At the DFT-r2SCAN level, the neutral O_i defect in CdRhF6 (R-3, No. 148) (32-atom cell, from the pure elements) shows a ΔE_f of 1.77 eV.
At the DFT-r2SCAN level, the neutral Al_Hf defect in HfAlC2 (P4/mmm, No. 123) (32-atom cell, from the pure elements) shows a ΔE_f of 2.74 eV.
According to DFT-PBEsol, the neutral As_i defect in Al7As6Sb (R3m, No. 160) (42-atom cell, from the pure elements) has a ΔE_f of 2.57 eV.
According to DFT-r2SCAN, a neutral Si-on-Sn antisite (site 2 of 2) in SnSiGe2 (Pmc21) (32-atom cell, from the pure elements) has a ΔE_f of -0.16 eV.
According to HSE06+D3(BJ), the neutral Vac_Mo defect (site 2 of 2) in Mo2V2S7Se (P3m1, No. 156) (36-atom cell, from the pure elements) (remark: doubtful: it includes the strain energy of another functional's geometry) has a ΔE_f of 7.28 eV.
According to DFT-r2SCAN, the neutral Li_As defect in Li2BaAs2 (I4/mmm, No. 139) (45-atom cell, from the pure elements) has a ΔE_f of 2.10 eV.
At the PET-OMat-S (machine-learned potential) level, the neutral V_Pt defect (site 2 of 4) in Nb2CrPt9 (P4/mmm, No. 123) (24-atom cell, from the pure elements) shows a ΔE_f of 2.00 eV.
At the vdW-DF2 level, the neutral V_Bi defect in CaMg2PBi (P3m1, No. 156) (45-atom cell, from the pure elements) (remark: doubtful: it includes the strain energy of another functional's geometry) shows a ΔE_f of 1.96 eV.